Compound, Space group, Case, Method, "Calculated lowest direct QP bandgap (G0W0, before subtracting the exciton binding energy) [eV]"
scheelite-type calcium molybdenum oxide, "I4_1/a, #88", gap: G0W0, G₀W₀@r2SCAN, 5.67